Task: estimate the harmonic transition-state theory on r2SCAN+rVV10//rev-vdW-DF2 result for HCHO* → CH2* + O* on Ru(0001) precovered with 1.3 dmbd nm⁻² (1.59 nm² cell, dmbd: 2,3-dimethylbutadiene) (remark: the same calculation in rev-vdW-DF2 missed its lab check on clean surfaces' barriers; any barrier to entering the layer is left out).
Answer: log10 of the reaction probability per collision from the gas (300 °C, if the layer doesn't block it) 0.0

Task: estimate the harmonic transition-state theory on rev-vdW-DF2 result for the reaction Ir(EtCp)(cod)* → Ir(cyclo[C(CHCH3)CHCHCHCH])(cod)* + H* on Ir(211) precovered with 7.7 NH per nm² (1.82 nm² cell, cod: 1,5-cyclooctadiene) (remark: this method missed its lab check on clean surfaces' barriers; may be too fast, as any rise to the separated fragments isn't counted).
Answer: log10 of the reaction probability per collision from the gas (300 °C, if the layer doesn't block it) -7.7

Task: estimate the harmonic transition-state theory on r2SCAN+rVV10//rev-vdW-DF2 result for the dissociation of adsorbed RhF6 into adsorbed RhF5 and adsorbed F on the Si-terminated (011) surface of MnP-type RhSi (b < a < c setting) precovered with 20.2 Rh per nm² (1.58 nm² surface supercell) (remark: the same calculation in rev-vdW-DF2 missed its lab check on clean surfaces' barriers; may be too fast, as any rise to the separated fragments isn't counted).
Answer: log10 of the reaction probability per collision from the gas (300 °C) 0.0

Task: estimate the harmonic transition-state theory on optB88-vdW//rev-vdW-DF2 result for the Mo(N(CH3)2)4* → Mo(N(CH3)2)3* + N(CH3)2* step on Si-covered Mo(110) (11.4 Si atoms per nm²) (1.75 nm² surface supercell) (remark: the same calculation in rev-vdW-DF2 missed its lab check on clean surfaces' barriers; the surface itself rearranges; DFT didn't follow the whole path; may be too fast, as any rise to the separated fragments isn't counted).
Answer: log10 of the reaction probability per collision from the gas (300 °C) 0.0

Task: estimate the harmonic transition-state theory on RPBE//rev-vdW-DF2 result for the reaction SiFI3* → SiI3* + F* on Si-terminated HfSi(210) (axes b < c < a) (remark: it probably has a faster way to split).
Answer: log10 of the reaction probability per collision from the gas (300 °C) -4.3

Q: What does harmonic transition-state theory on RPBE//rev-vdW-DF2 give for the loss of one H atom from adsorbed CH3CH(CH3)OH to the Rh(111) surface, leaving CH3CH(CH2)OH* and H*, at a chlorine precoverage of 6.0 atoms per nm² (1.01 nm² surface supercell) (remark: any barrier to entering the layer is left out; may be too fast, as any rise to the separated fragments isn't counted)?
A: The log10 of the reaction probability per collision from the gas (300 °C, if the layer doesn't block it) is -16.3.

Q: What does harmonic transition-state theory on r2SCAN+rVV10//rev-vdW-DF2 give for the surface reaction MoF6_ad → MoF5_ad + F_ad on Si-terminated Mo3Si(110) in the presence of 7.4 coadsorbed Cl per nm² (1.35 nm² surface supercell) (remark: the same calculation in rev-vdW-DF2 missed its lab check on clean surfaces' barriers; the layer rearranges into a higher form than its reference, and a lower one may exist; any barrier to entering the layer is left out; may be too fast, as any rise to the separated fragments isn't counted)?
A: The log10 of the reaction probability per collision from the gas (300 °C, if the layer doesn't block it) is 0.0.

Task: estimate the harmonic transition-state theory on optB88-vdW//rev-vdW-DF2 result for the transfer of one hydrogen atom from CoH(PF3)4* to the surface, leaving Co(PF3)4*, on I-modified CoSi(100) (Co/Si-terminated, 3.8 preadsorbed I/nm²) (1.56 nm² surface supercell) (remark: the same calculation in rev-vdW-DF2 missed its lab check on clean surfaces' barriers; the search may have missed a lower arrangement of the layer; any barrier to entering the layer is left out; may be too fast, as any rise to the separated fragments isn't counted).
Answer: log10 of the reaction probability per collision from the gas (300 °C, if the layer doesn't block it) -3.0